Calculated properties

r2SCAN run on Zr2CSe (space group R-3m) finished: absorption of a small sphere in water (400 to 700 nm) = 17 μm²/μm³, absorption of a small sphere in water (700 to 1350 nm) = 6.0 μm²/μm³
r2SCAN run on La4AcN5 (space group Immm) finished: field gradient Vzz (Ac) = 16.8 ×10²¹ V/m², field gradient's asymmetry (Ac) = 0.68
r²SCAN+rVV10 run on K6Cl5F (space group C2/m) finished: mean Bader basin volume (K) = 21.1 Å³, mean Bader basin volume (Cl) = 37.8 Å³, mean Bader basin volume (F) = 22.2 Å³
r2SCAN run on La6PdGe2 (space group P-62m) finished: bulk modulus = 49 GPa
r²SCAN+rVV10 run on NbH10C4OS2Cl3 (space group P1) finished: quadrupole coupling size (O) = 3.18 MHz, highest NQR line (O) = 0.938 MHz
r2SCAN run on In2SnS4 (space group Cmcm) finished: energy above hull = 50 meV/atom, cohesive energy = 3.48 eV/atom, density = 5.08 g/cm³, formation energy with spin-orbit coupling = -0.633 eV/atom; vs experimental value: In11Sn5.5S22 (alloy): density 4.99 g/cm³ (single crystal, monoclinic, a = 1563.6 pm cell, X-ray)
r²SCAN+U run on LiCuPtO4 (space group Imma) finished: sizes of spin moments (with spin-orbit coupling, Cu) = 0.48 μB, sizes of spin moments (with spin-orbit coupling, Pt) = 0.18 μB, net spin moment (with spin-orbit coupling) = 0.07 μB per formula unit
r2SCAN run on ZrCuSn (space group P63/mmc) finished: plasma frequency = 3.28 eV, rms Fermi velocity = 4.79 ×10⁵ m/s, resistivity times mean free path = 22.9 ×10⁻¹⁶ Ω m², lowest plasma frequency = 2.23 eV, highest plasma frequency = 4.74 eV, resistivity times mean free path along best axis = 11.7 ×10⁻¹⁶ Ω m²
r2SCAN run on SrScAu2Ga2 (space group P-3m1) finished: unscreened plasma energy of free electrons = 4.15 eV, least unscreened plasma energy over polarisations = 2.80 eV, lowest plasmon = 12.37 eV, sunlight absorbed by an opaque piece = 49 %, daylight through a 10 nm film = 26 %, width of hyperbolic range = 0.00 eV
r²SCAN+rVV10 run on BaLa2S4 (space group Cmcm) finished: gap slope with pressure = -42.9 meV/GPa, calculated gap slope with log volume = 2.50 eV, calculated least direct gap slope with log volume = 2.58 eV, hydrostatic bulk modulus = 58.2 GPa
r²SCAN+U run on Mg2MnTaO6 (space group P21/m) finished: hole mass (along b) = 2.9 m_e, hole mass (along a) = 3.2 m_e
r2SCAN run on PtAuSn2 (space group P-3m1) finished: absorption of a small sphere in water (400 to 700 nm) = 17 μm²/μm³, absorption of a small sphere in water (700 to 1350 nm) = 4.5 μm²/μm³
r2SCAN run on Zr4AlGeC2 (space group P-6m2) finished: quadrupole coupling size (Ge) = 107 MHz, highest NQR line (Ge) = 17.8 MHz, field gradient Vzz (C) = 0.15 ×10²¹ V/m², field gradient's asymmetry (C) = 0.00
r2SCAN run on MnZr4S8 (space group F-43m) finished: nearest neighbours (Mn–S) = 2.39 Å, nearest neighbours (Zr–S) = 2.54 Å
HSE06 run on Cu2ZrTeS2 (space group C2/m) finished: calculated least direct gap = 0.75 eV, calculated band gap with spin-orbit coupling = 0.62 eV, calculated least direct gap with spin-orbit coupling = 0.72 eV
r²SCAN+rVV10 run on RbHoBr4 (space group C2/c) finished: energy of formation = -2.06 eV/atom